AgAl (P4/nmm) was studied in DFT (r2SCAN), where its width of the energy range where the principal components of Re ε differ in sign equals 0.00 eV and its average interband contribution to Im(ε) in the 800–2500 nm range equals 41.

Within DFT (r2SCAN), Mg<sub>2</sub>Au<sub>4</sub>Ga (C2/m) is found to have a width of the energy range where the principal components of Re ε differ in sign of 0.00 eV and an average interband contribution to Im(ε) in the 800–2500 nm range of 40.

Within DFT (r2SCAN), La<sub>4</sub>Ag<sub>2</sub>Au<sub>5</sub> (P2/m) is found to have a width of the energy range where the principal components of Re ε differ in sign of 0.00 eV and an average interband contribution to Im(ε) in the 800–2500 nm range of 40.

Mg<sub>4</sub>Rh<sub>2</sub>SnSi (P-6m2) was studied in DFT (r2SCAN), where its width of the energy range where the principal components of Re ε differ in sign equals 0.22 eV and its average interband contribution to Im(ε) in the 800–2500 nm range equals 17.

Ta<sub>4</sub>WRh (P4/mmm) was studied in DFT (r2SCAN), where its width of the energy range where the principal components of Re ε differ in sign equals 0.00 eV and its average interband contribution to Im(ε) in the 800–2500 nm range equals 49.

Sc<sub>3</sub>FePd<sub>2</sub> (P4/mmm) was studied in DFT (r2SCAN), where its width of the energy range where the principal components of Re ε differ in sign equals 0.00 eV and its average interband contribution to Im(ε) in the 800–2500 nm range equals 25.

CaCu2In2 (C2/m) was studied in DFT (r2SCAN), where its width of the energy range where the principal components of Re ε differ in sign equals 0.00 eV and its average interband contribution to Im(ε) in the 800–2500 nm range equals 33.

Rh<sub>2</sub>IrIn<sub>4</sub> (R-3m) was studied in DFT (r2SCAN), where its width of the energy range where the principal components of Re ε differ in sign equals 0.00 eV and its average interband contribution to Im(ε) in the 800–2500 nm range equals 22.